With DFT-r2SCAN, we obtain for an In atom (bonded to 6 O at 2.14 to 2.34 Å) in amorphous InGaZnO4 generated with a cooling rate of 3 K/ps (undefected host, quenched structure no. 2) (remark: such values missed their lab check, which had only other elements; a learned potential made the glass) a quadrupole coupling C_Q of ¹¹⁵In of 197 MHz and a field-gradient asymmetry η of 0.40.